* monoclinic CeRuSn(010) surface [No. 12], 7.1 Å film: PBEsol N(E) within ~0.2 eV of EF 1.601 states/eV per atom
* Ca4FeO5 [I4/m], (100) surface, 11.0 Å film: PBEsol N(E) within ~0.2 eV of EF 0.380 states/eV per atom, spin polarization P close to the Fermi level -99.99 %, largest local magnetic moment (spin contribution) 3.467 Bohr magnetons